{"formula": "H interstitial near the Ge(001) interface with SiO2", "case": "distance to interface 2 = 0.4 Å, in a-SiO2, CN(O) = 1 at q = +1, CN(O) = 1 at q = -1", "xc": "DFT (r2SCAN)", "remark": "one site in one model; shallow levels aren't counted", "charge state of lowest formation energy over the whole Ge band gap [e]": 1}
{"formula": "alpha-quartz SiO2", "sg": "P3221", "case": "As on Si's site next to Zr on Si's site, charge 0, spin 1/2, about C1 symmetry, nucleus: O with 1 Si at 1.63 Å and 1 As at 1.75 Å, 1.75 Å from the atom with the most spin", "xc": "r²SCAN on HSE06 geometries", "remark": "this charge is never the stable one; in a test radical the isotropic part was over 25% off the all-electron value", "¹⁷O Fermi contact term [MHz]": -42.3, "A_dip(¹⁷O) (A∥ = A_iso + 2A_dip) [MHz]": -9.90}
{"formula": "amorphous mixed oxide of indium, gallium and zinc in the atomic proportions 2:1:3", "case": "O atom (bonded to 1 In and 2 Ga; 3.36 Å from the defect) at an O vacancy holding two H (charge +2; as one H on metal and a hydroxyl; the missing O was bonded to 3 In and 1 Zn; nearest metals In at 2.1 Å, In at 2.1 Å, Zn at 2.5 Å, In at 2.6 Å and Zn at 3.2 Å)", "xc": "DFT (r2SCAN)", "remark": "not checked against measurements; a learned potential made the glass; without the cell's charged background, about 0.2 eV higher per unit of positive charge; with the core hole its sign may differ", "initial-state chemical shift of the O 1s binding energy from its mean in the defect-free film [eV]": 0.42, "initial-state O 1s core-level binding energy shift relative to the same atom in the defect-free structure [eV]": 0.32}
{"formula": "Ni2Si", "sg": "Pnma, #62", "case": "self-supporting film (orientation (010), thickness 0.37 nm), thickness of 2 atomic planes", "xc": "DFT (r2SCAN)", "remark": "this method missed its lab check on elements' work functions", "work function Φ [eV]": 4.83}
{"formula": "protolytic elimination of CH4 from In(CH3)2(OH) + H2O to form In(CH3)(OH)2 in the gas phase", "xc": "ωB97X-D3(BJ)", "S(products) − S(reactants) at 298 K and 1 bar [J/(mol K)]": -19.3, "zero-point energy correction to the reaction enthalpy [kJ mol⁻¹]": 3.8}
{"formula": "W monomer on Mo(110) with a quarter of the first-layer atoms replaced by Ga", "xc": "RPBE", "remark": "the same calculation in r2SCAN+rVV10 missed its lab check on metal adatoms; the added element's arrangement is assumed", "E_ad, free-atom reference (negative for exothermic adsorption) [eV]": -5.686}
{"formula": "4H-SiC", "sg": "P6_3mc, #186", "case": "Si–As defect pair (SiC–AsSi), 4H, charge state 0, S = 1/2, hexagonal C and quasi-cubic Si sites, approximately Cs symmetry", "xc": "hybrid DFT (HSE06)", "remark": "this charge is never the stable one", "spin population summed over all As atoms [electrons]": 0.16, "spin population summed over all C atoms [electrons]": 0.51, "spin population summed over all Si atoms [electrons]": 0.33}
{"formula": "OH-terminated α-Al2O3(1-102) with 4.1 terminal OH nm⁻² and 4.1 bridging OH nm⁻²", "case": "band of the bend of OH bonded to three Al (the 3rd highest in wavenumber of 4 such; one mode per cell) at the reacting site after the step O-H* + SiMe3(NMe2) → O-SiMe3* + HNMe2, computational cell 1.2 nm² in area", "xc": "DFT (PBEsol)", "remark": "not checked against measurements; the product may have lower forms; rough, from few k-points", "IR intensity per cell summed over both in-plane directions [km/mol]": 74}
{"formula": "amorphous In-Ga-Zn oxide (In:Ga:Zn = 3:1:1)", "case": "H atom (of a hydroxyl; nearest O at 0.982 and 1.97 Å; its O has Ga at 1.99 Å (which has 6 O), In at 2.21 Å (5 O), In at 2.51 Å (6 O)) at interstitial H (charge +1; as a hydroxyl; nearest metals Ga at 2.4 Å, In at 2.6 Å, In at 2.7 Å, Zn at 2.8 Å and In at 3.0 Å)", "xc": "HSE06 on r²SCAN geometries", "remark": "such values missed their lab check, which had only other elements; a learned potential made the glass", "nuclear quadrupole coupling constant C_Q of ²H [MHz]": 0.243, "electric field gradient asymmetry parameter": 0.10}
{"formula": "product complex of the gas-phase abstraction WH2Cp2 + O → WHCp2 + OH", "case": "2S+1 = 3", "xc": "ωB97M-V//ωB97X-D3(BJ)", "remark": "not checked against measurements; strong spin-orbit coupling is left out", "H(298 K) − ΣH(free reactants, 298 K) [kJ mol⁻¹]": -348.8}
{"formula": "Ga-doped MgZnO2 (Pmc2₁) with 3.12% of the Zn sites replaced by Ga (6.6×10²⁰ cm⁻³)", "case": "long-range-ordered alloy, regularly spaced neutral dopants, constrained to the pristine r2SCAN cell, no SO coupling", "xc": "LAK on r²SCAN geometries", "remark": "not checked against measurements", "VBM shift upon doping, with host-core alignment [eV]": -0.009, "spectral weight P_Km(k) of the valence band edge state [%]": 94, "Ga-projected weight of the valence-band edge [%]": 0.0, "shift of the conduction band minimum on doping, referenced to the host atomic cores [eV]": -0.063, "spectral weight retained by the conduction band edge [%]": 99, "CBM weight on Ga [%]": 2.3}
{"formula": "slab of Ge(111) whose top-layer atoms are each capped with one H", "case": "etch step (*Ge)GeHCl2 + HCl(g) → *GeH + GeHCl3(g) (HCl breaking the last Ge-Ge back bond), simulation box with 1.25 nm² in-plane area", "xc": "r²SCAN+rVV10", "Ge-Cl distance at the transition state (a bond that the reaction forms) [Å]": 2.74, "Ge-H distance at the transition state (a bond that the reaction forms) [Å]": 1.80, "scissile Cl–H bond length in the transition structure [Å]": 1.87, "TS bond distance of the Ge–Ge bond cleaved in the reaction [Å]": 2.83, "lower bound on the magnitude of the TS imaginary frequency [1/cm]": 647}
{"formula": "Al transport along the Σ9 (114) symmetric [1-10]-tilt grain boundary in face-centered cubic Cu", "xc": "DFT (r2SCAN)", "remark": "this method missed its lab check; may depend on the cell's width", "activation energy in the easiest direction minus the bulk value [eV]": -0.35, "effective boundary activation energy with segregation, Q_gb + E_seg, minus the bulk activation energy (lowest-Q direction) [eV]": -0.44}
{"formula": "amorphous mixed oxide of indium, gallium and zinc in the atomic proportions 3:2:1", "case": "Ga atom (bonded to 5 O at 1.85 to 2.07 Å), sample 5, generated by quenching, no defect introduced", "xc": "r²SCAN with semicore states", "remark": "such values missed their lab check; a learned potential made the glass", "⁷¹Ga quadrupolar coupling constant C_Q [MHz]": 21.5}
{"formula": "Si3H8* → SiH3SiH2* + SiH3* on Br-precovered, Si-terminated TaSi2(10-12) (7.9 Br/nm²)", "case": "slab area 1.53 × 10⁻¹⁴ cm² per cell", "xc": "r²SCAN+rVV10//rev-vdW-DF2", "remark": "the same calculation in rev-vdW-DF2 missed its lab check on clean surfaces' barriers; the layer has a lower arrangement that the search missed; the surface itself rearranges; the layer rearranges into a higher form than its reference, and a lower one may exist; may include a further rebuilding of the surface; only an estimate, as no saddle converged", "transition-state energy relative to the gas-phase reactant [eV]": 2.40}
{"formula": "ZrHfO4", "sg": "Pc, #7", "case": "H–W defect pair (H_i–W_Hf), polar orthorhombic phase, Hf and Zr in alternate (001) planes, charge 0, spin 1/2, about C1 symmetry, nucleus: O with 1 H at 2.08 Å, 1 W at 2.12 Å, 2 Zr at 2.14 to 2.32 Å and 1 Hf at 2.15 Å, 2.12 Å from the atom with the most spin", "xc": "PBEsol on HSE06 geometries", "¹⁷O Fermi contact term [MHz]": 2.73, "A_dip(¹⁷O) (A∥ = A_iso + 2A_dip) [MHz]": -3.56, "¹⁷O quadrupolar coupling constant C_Q [MHz]": -3.57, "∫(ρ↑ − ρ↓) dV over the atom's Voronoi cell [electrons]": 0.025}